First-principles data

| Compound | System | Method | Remark | Result |
|---|---|---|---|---|
| InGaZnO4 in a low-density amorphous state at 4.75 g/cm³ | O atom (bonded to 2 Ga and 1 Zn at 1.82 to 2.14 Å), defect-free, quenched sample 2 | HSE06 on r2SCAN geometries | such values missed their lab check; a learned potential made the glass | ¹⁷O quadrupolar coupling constant C_Q -5.65 MHz |
| a-In-Zn-O (cation ratio In:Zn = 1:3) | O atom (bonded to 1 In and 3 Zn at 1.93 to 2.11 Å), defect-free, quenched sample 1 | r2SCAN | such values missed their lab check; a learned potential made the glass | ¹⁷O quadrupolar coupling constant C_Q 4.54 MHz; quadrupole asymmetry parameter η 0.12 |
| amorphous In-Ga-Zn oxide (In:Ga:Zn = 3:1:1) | O atom (bonded to 2 In and 1 Zn; 3.16 Å from the defect) at interstitial H (charge +1; as a hydroxyl; nearest metals In at 2.4 Å, In at 2.5 Å, In at 2.6 Å, Ga at 3.1 Å and In at 3.1 Å) | LAK on r2SCAN geometries | such values missed their lab check; a learned potential made the glass | ¹⁷O quadrupolar coupling constant C_Q 3.97 MHz |
| amorphous oxide with a metal composition of In:Ga:Zn = 1:3:2 | O atom (bonded to 1 In, 1 Ga and 2 Zn at 1.89 to 2.24 Å), defect-free, quenched sample 3 | HSE06 on r2SCAN geometries | such values missed their lab check; a learned potential made the glass | ¹⁷O quadrupolar coupling constant C_Q -2.46 MHz |
| amorphous oxide with a metal composition of In:Ga:Zn = 10:1:1 | O atom (bonded to 4 In; 3.56 Å from the defect) at an O vacancy (charge +2; the missing O was bonded to 3 In; nearest metals In at 2.4 Å, In at 2.6 Å, In at 2.9 Å, In at 2.9 Å and Zn at 3.2 Å) | HSE06 on r2SCAN geometries | such values missed their lab check; a learned potential made the glass | ¹⁷O quadrupolar coupling constant C_Q 1.90 MHz |
| a-In-Ga-O (cation ratio In:Ga = 2:1) | O atom (bonded to 2 In and 1 Ga at 1.85 to 2.10 Å), defect-free, quenched sample 1 | LAK on r2SCAN geometries | such values missed their lab check; a learned potential made the glass | ¹⁷O quadrupolar coupling constant C_Q 4.99 MHz |
| amorphous In-Ga oxide (In:Ga = 3:1) | O atom (bonded to 4 In; 3.58 Å from the defect) at interstitial H (charge -1; as a hydroxyl; nearest metals Ga at 2.4 Å, Ga at 2.5 Å, In at 2.7 Å, Ga at 2.8 Å and In at 3.0 Å) | LAK on r2SCAN geometries | such values missed their lab check; a learned potential made the glass; it may ionize in a larger cell; metals trap two of the electrons, and in HSE06 such forms are almost never as stable as charge +1; includes a lasting rearrangement of the glass; the sign means little, as η is near 1 | ¹⁷O quadrupolar coupling constant C_Q -2.14 MHz |
| a-In-Zn-O (cation ratio In:Zn = 1:2) | O atom (bonded to 2 In and 2 Zn; 3.81 Å from the defect) at interstitial H (charge +1; as a hydroxyl; nearest metals Zn at 2.4 Å, Zn at 2.6 Å, Zn at 2.6 Å, In at 2.7 Å and In at 2.8 Å) | r2SCAN | such values missed their lab check; a learned potential made the glass | ¹⁷O quadrupolar coupling constant C_Q 2.24 MHz; quadrupole asymmetry parameter η 0.04 |
| amorphous In-Ga-Zn oxide (In:Ga:Zn = 2:1:3) | O atom (bonded to 2 In and 2 Zn; 2.95 Å from the defect) at an O vacancy holding one H (charge -1; as H on metal; the missing O was bonded to 2 In and 1 Zn; nearest metals Zn at 1.8 Å, In at 2.1 Å, In at 2.3 Å, In at 3.3 Å and In at 3.4 Å) | LAK on r2SCAN geometries | such values missed their lab check; a learned potential made the glass; metals trap two of the electrons, and in HSE06 such forms are almost never as stable as charge +1; includes a lasting rearrangement of the glass | ¹⁷O quadrupolar coupling constant C_Q -1.87 MHz |
| amorphous oxide with a metal composition of In:Ga:Zn = 1:1:4 | O atom (bonded to 4 Zn at 1.92 to 2.07 Å), defect-free, quenched sample 4 | HSE06 on r2SCAN geometries | such values missed their lab check; a learned potential made the glass | ¹⁷O quadrupolar coupling constant C_Q 1.30 MHz |
| amorphous oxide with a metal composition of In:Ga:Zn = 2:1:2 | O atom (bonded to 2 In, 1 Ga and 1 Zn; 3.98 Å from the defect) at interstitial H (charge -1; as H on metal; nearest metals In at 1.9 Å, In at 2.0 Å, Zn at 3.1 Å, Zn at 3.2 Å and In at 3.3 Å) | r2SCAN | such values missed their lab check; a learned potential made the glass; the structure isn't a minimum in HSE06; usually not the lowest form at this charge | ¹⁷O quadrupolar coupling constant C_Q -1.46 MHz; quadrupole asymmetry parameter η 0.74 |
| amorphous oxide with a metal composition of In:Ga:Zn = 1:1:2 | O atom (bonded to 4 In; 3.52 Å from the defect) at an O vacancy holding one H (charge +1; as H on metal; the missing O was bonded to 2 In and 2 Zn; nearest metals Zn at 1.9 Å, In at 2.1 Å, In at 2.5 Å, Zn at 3.0 Å and Ga at 3.4 Å) | LAK on r2SCAN geometries | such values missed their lab check; a learned potential made the glass | ¹⁷O quadrupolar coupling constant C_Q -1.89 MHz |
| amorphous oxide with a metal composition of In:Ga:Zn = 2:2:1 | O atom (bonded to 2 Ga and 1 Zn at 1.82 to 1.97 Å), defect-free, quenched sample 2 | LAK on r2SCAN geometries | such values missed their lab check; a learned potential made the glass | ¹⁷O quadrupolar coupling constant C_Q 4.84 MHz |
| a-In-Zn-O (cation ratio In:Zn = 1:1) | O atom (bonded to 1 In and 2 Zn; 3.18 Å from the defect) at an O vacancy (charge +2; the missing O was bonded to 1 In and 3 Zn; nearest metals Zn at 1.9 Å, In at 2.1 Å, Zn at 2.2 Å, Zn at 3.1 Å and Zn at 3.2 Å) | LAK on r2SCAN geometries | such values missed their lab check; a learned potential made the glass | ¹⁷O quadrupolar coupling constant C_Q 4.48 MHz |
| amorphous oxide with a metal composition of In:Ga:Zn = 1:3:6 | O atom (bonded to 1 In, 1 Ga and 1 Zn; 1.54 Å from the defect) at interstitial H (charge +1; as a hydroxyl; nearest metals Zn at 2.2 Å, Zn at 2.4 Å, Zn at 2.4 Å, Ga at 2.6 Å and Zn at 2.8 Å) | LAK on r2SCAN geometries | such values missed their lab check; a learned potential made the glass; includes a lasting rearrangement of the glass | ¹⁷O quadrupolar coupling constant C_Q -3.25 MHz |
| amorphous In-Zn oxide (In:Zn = 5:1) | O atom (bonded to 4 In; 3.30 Å from the defect) at interstitial H (charge -1; as a hydroxyl; nearest metals In at 2.7 Å, In at 2.8 Å, In at 2.8 Å, In at 2.8 Å and In at 2.9 Å) | LAK on r2SCAN geometries | such values missed their lab check; a learned potential made the glass; metals trap two of the electrons, and in HSE06 such forms are almost never as stable as charge +1; includes a lasting rearrangement of the glass | ¹⁷O quadrupolar coupling constant C_Q 2.72 MHz |
| amorphous In-Ga-Zn oxide (In:Ga:Zn = 4:1:1) | O atom (bonded to 3 In and 1 Ga; 3.79 Å from the defect) at an O vacancy (charge +2; the missing O was bonded to 2 In and 2 Ga; nearest metals Ga at 2.2 Å, In at 2.3 Å, In at 2.5 Å, Ga at 2.8 Å and Zn at 3.3 Å) | LAK on r2SCAN geometries | such values missed their lab check; a learned potential made the glass; includes a lasting rearrangement of the glass | ¹⁷O quadrupolar coupling constant C_Q -2.13 MHz |
| a-In-Ga-O (cation ratio In:Ga = 1:5) | O atom (bonded to 3 Ga at 1.86 to 1.95 Å), defect-free, quenched sample 1 | r2SCAN with semicore states | such values missed their lab check; a learned potential made the glass | ¹⁷O quadrupolar coupling constant C_Q 6.17 MHz |
| a-In2O3 | O atom (bonded to 4 In; 3.43 Å from the defect) at interstitial H (charge +1; as a hydroxyl; nearest metals In at 2.6 Å, In at 2.7 Å, In at 2.8 Å, In at 2.9 Å and In at 3.1 Å) | HSE06 on r2SCAN geometries | such values missed their lab check; a learned potential made the glass | ¹⁷O quadrupolar coupling constant C_Q 2.19 MHz |
| a-Ga2O3 | O atom (neighbours Ga at 1.87 Å (which has 5 O), Ga at 1.88 Å (4 O), Ga at 1.94 Å (5 O); 2.79 Å from the defect) at an O vacancy holding one H (charge +1; as H on metal; the missing O was bonded to 3 Ga; nearest metals Ga at 1.8 Å, Ga at 2.0 Å, Ga at 2.3 Å, Ga at 3.1 Å and Ga at 3.2 Å) | LAK on r2SCAN geometries | such values missed their lab check; a learned potential made the glass | ¹⁷O quadrupolar coupling constant C_Q 5.50 MHz; quadrupole asymmetry parameter η 0.46 |
| a-Ga-Zn-O (cation ratio Ga:Zn = 1:5) | O atom (bonded to 1 Ga and 2 Zn at 1.81 to 1.96 Å), defect-free, quenched sample 1 | r2SCAN with semicore states | such values missed their lab check; a learned potential made the glass; the sign means little, as η is near 1 | ¹⁷O quadrupolar coupling constant C_Q -4.61 MHz |
| amorphous oxide with a metal composition of In:Ga:Zn = 2:1:1 | O atom (bonded to 2 In, 1 Ga and 1 Zn at 1.92 to 2.27 Å), defect-free, quenched sample 1 | HSE06 on r2SCAN geometries | such values missed their lab check; a learned potential made the glass | ¹⁷O quadrupolar coupling constant C_Q -2.88 MHz |
| a-In-Ga-O (cation ratio In:Ga = 1:1) | O atom (bonded to 2 In and 1 Ga; to 2 In and 2 Ga without the defect; 2.55 Å from the defect) at an O vacancy (charge 0; the missing O was bonded to 2 In and 1 Ga; nearest metals Ga at 1.5 Å, In at 1.7 Å, In at 2.7 Å, Ga at 3.1 Å and Ga at 3.2 Å) | r2SCAN | such values missed their lab check; a learned potential made the glass | ¹⁷O quadrupolar coupling constant C_Q 4.19 MHz; quadrupole asymmetry parameter η 0.79 |
| amorphous oxide with a metal composition of In:Ga:Zn = 5:1:3 | O atom (bonded to 2 In and 1 Ga at 2.00 to 2.09 Å), defect-free, quenched sample 4 | LAK on r2SCAN geometries | such values missed their lab check; a learned potential made the glass | ¹⁷O quadrupolar coupling constant C_Q 2.97 MHz |
| amorphous Ga-Zn oxide (Ga:Zn = 1:1) | O atom (bonded to 2 Ga and 1 Zn; 3.69 Å from the defect) at interstitial H (charge +1; as a hydroxyl; nearest metals Ga at 2.3 Å, Zn at 2.3 Å, Ga at 2.4 Å, Ga at 2.6 Å and Zn at 2.8 Å) | HSE06 on r2SCAN geometries | such values missed their lab check; a learned potential made the glass | ¹⁷O quadrupolar coupling constant C_Q 5.47 MHz |
| amorphous In-Zn oxide (In:Zn = 1:5) | O atom (bonded to 1 In and 3 Zn at 1.96 to 2.23 Å) (the lower in coupling of 2 such), defect-free, quenched sample 2 | r2SCAN | such values missed their lab check; a learned potential made the glass | ¹⁷O quadrupolar coupling constant C_Q -3.00 MHz; quadrupole asymmetry parameter η 0.68 |
| amorphous oxide with a metal composition of In:Ga:Zn = 1:2:1 | O atom (bonded to 1 In and 2 Ga; 1.65 Å from the defect) at interstitial H (charge +1; as a hydroxyl; nearest metals In at 2.5 Å, Ga at 2.5 Å, In at 2.6 Å, Ga at 3.0 Å and Ga at 3.0 Å) | r2SCAN | such values missed their lab check; a learned potential made the glass; includes a lasting rearrangement of the glass | ¹⁷O quadrupolar coupling constant C_Q -2.73 MHz; quadrupole asymmetry parameter η 0.53 |
| amorphous oxide with a metal composition of In:Ga:Zn = 3:2:1 | O atom (bonded to 3 In at 2.03 to 2.09 Å), defect-free, quenched sample 1 | r2SCAN with semicore states | such values missed their lab check; a learned potential made the glass | ¹⁷O quadrupolar coupling constant C_Q 5.10 MHz |
| amorphous oxide with a metal composition of In:Ga:Zn = 2:3:1 | O atom (bonded to 2 In and 2 Ga; 3.59 Å from the defect) at interstitial H (charge -1; as a hydroxyl; nearest metals Zn at 2.5 Å, Ga at 2.6 Å, In at 2.8 Å, In at 2.9 Å and In at 3.0 Å) | HSE06 on r2SCAN geometries | such values missed their lab check; a learned potential made the glass; metals trap two of the electrons, and in HSE06 such forms are almost never as stable as charge +1; includes a lasting rearrangement of the glass; the sign means little, as η is near 1 | ¹⁷O quadrupolar coupling constant C_Q -3.18 MHz |
| amorphous oxide with a metal composition of In:Ga:Zn = 5:1:6 | O atom (bonded to 2 In, 1 Ga and 1 Zn; 2.19 Å from the defect) at interstitial H (charge +1; as a hydroxyl; nearest metals Zn at 2.3 Å, In at 2.4 Å, In at 2.5 Å, Zn at 2.6 Å and In at 3.0 Å) | LAK on r2SCAN geometries | such values missed their lab check; a learned potential made the glass | ¹⁷O quadrupolar coupling constant C_Q -2.50 MHz |